Simulation summary

When Mo self-diffusion along the Σ5 (001) twist grain boundary in bcc Mo is calculated with r2SCAN meta-GGA (remark: this method missed its lab check), the activation energy for Mo vacancy migration along [310] is 0.49 eV, the activation energy for Mo vacancy migration along [-130] is 0.49 eV, the migration energy of the Mo self-interstitial atom (SIA) in the [310] direction is 0.29 eV and the migration energy of the Mo self-interstitial atom (SIA) in the [-130] direction is 0.29 eV.